DFT-PBEsol gives monoclinic TiSiP<sub>2</sub> (space group Pm) a density of 3.927 g/cm³, a mean distance to the nearest neighbour of 2.329 Å, a lattice constant a of 3.484 Å, a lattice constant b of 3.503 Å, a lattice constant c of 5.075 Å and a β of the conventional cell of 109.7 °.
optB88-vdW predicts that BaSrTiTe2Se2 (space group P21) has an energy of formation of -1.6 eV per atom.
DFT-PBEsol predicts that cubic Ba<sub>2</sub>LaBiO<sub>6</sub> (space group Fm-3m) (remark: without LO-TO splitting) has a top optical phonon of 686 cm⁻¹.
DFT (LDA) gives cubic CaCd<sub>3</sub>O<sub>4</sub> (space group Pm-3m) a density of states within about 0.4 eV of the Fermi level of 0.182 states/eV per atom.
PET-OMat-S (machine-learned potential) gives rhombohedral Ba<sub>2</sub>SrW<sub>2</sub>O<sub>9</sub> (space group R-3m) a volume of 15 Å³ per atom.
DFT-r2SCAN predicts that tetragonal CdZnGeSe<sub>4</sub> (space group I-4) (remark: without LO-TO splitting) has a top optical phonon of 280 cm⁻¹.
DFT-PBEsol gives tetragonal ScCo<sub>2</sub>Ag (space group P4/mmm) a lowest optical phonon at the zone centre (negative if imaginary) of 100.6 cm⁻¹.
PET-OMat-S (machine-learned potential) gives SrCuBi (space group I41md) a volume of 29 Å³ per atom.